DFT results

the reaction AlF* + H* → Al* + HF* on Rh(100) / RPBE//rev-vdW-DF2 (remark: this method puts whole depositions too far uphill) / surface reaction energy ΔE, each adsorbate in its own cell 2.07 eV